Formula & Symmetry & Method & Result \\
\hline
BaBi₂Al₄O₁₂ (barium bismuth aluminum oxide) & I4/m, tetragonal & r²SCAN & vibrational free energy (50 K) 75 meV/atom; vibrational free energy (100 K) 74 meV/atom; vibrational free energy (200 K) 67 meV/atom; vibrational free energy (298 K) 53 meV/atom; vibrational free energy (600 K) -23 meV/atom; vibrational free energy (1000 K) -178 meV/atom \\
Fe₅Ni₂ intermetallic & I4/mmm, tetragonal & r²SCAN & mean on site force constant (Fe) 177 N/m; mean on site force constant (Ni) 126 N/m \\